{"formula": "amorphous In-Ga oxide (In:Ga = 1:2)", "case": "O atom (bonded to 2 In and 2 Ga; 3.84 Å from the defect) at an O vacancy with one H 3.4 Å away (charge +1; as H on metal; the missing O was bonded to 1 In and 3 Ga; the metals nearest to the vacant site are Ga at 1.8 Å, Ga at 2.0 Å, Ga at 2.2 Å, In at 2.7 Å and Ga at 3.3 Å)", "xc": "r²SCAN", "remark": "not checked against measurements; a learned potential made the glass; without the cell's charged background, about 0.2 eV higher per unit of positive charge; with the core hole its sign may differ", "ΔEB(O 1s, initial state) with respect to the pristine-film O average [eV]": -0.30, "initial-state O 1s core-level binding energy shift relative to the same atom in the defect-free structure [eV]": 0.11}
{"formula": "a-Ga-Zn-O (cation ratio Ga:Zn = 1:2)", "case": "O atom (bonded to 1 Ga and 2 Zn; 3.36 Å from the defect) at an O vacancy (charge +2; the missing O was bonded to 1 Ga and 3 Zn; nearest metals Ga at 2.1 Å, Zn at 2.3 Å, Zn at 2.4 Å, Zn at 2.5 Å and Zn at 3.2 Å)", "xc": "r²SCAN", "remark": "not checked against measurements; a learned potential made the glass; without the cell's charged background, about 0.2 eV higher per unit of positive charge; with the core hole its sign may differ", "ΔEB(O 1s, initial state) with respect to the pristine-film O average [eV]": 0.25, "initial-state O 1s core-level binding energy shift relative to the same atom in the defect-free structure [eV]": 0.33}
{"formula": "a-In-Ga-O (cation ratio In:Ga = 1:5)", "case": "O atom (bonded to 1 In and 2 Ga; 2.95 Å from the defect) at an O vacancy (charge 0; the missing O was bonded to 1 In and 2 Ga; nearest metals In at 1.4 Å, Ga at 1.5 Å, Ga at 2.5 Å, In at 3.4 Å and Ga at 3.6 Å)", "xc": "r²SCAN", "remark": "not checked against measurements; a learned potential made the glass; with the core hole its sign may differ", "ΔEB(O 1s, initial state) with respect to the pristine-film O average [eV]": 0.25, "initial-state O 1s core-level binding energy shift relative to the same atom in the defect-free structure [eV]": 0.00}
{"formula": "amorphous In-Ga-Zn-O (In:Ga:Zn = 1:4:1)", "case": "O atom (bonded to 1 In, 1 Ga and 1 Zn; 3.86 Å from the defect) at an O vacancy holding one H (charge +1; as H on metal; the missing O was bonded to 1 In and 2 Ga; nearest metals Ga at 2.0 Å, In at 2.1 Å, Ga at 2.2 Å, Ga at 3.1 Å and In at 3.6 Å)", "xc": "r²SCAN", "remark": "not checked against measurements; a learned potential made the glass; without the cell's charged background, about 0.2 eV higher per unit of positive charge; with the core hole its sign may differ", "ΔEB(O 1s, initial state) with respect to the pristine-film O average [eV]": -0.49, "initial-state O 1s core-level binding energy shift relative to the same atom in the defect-free structure [eV]": 0.01}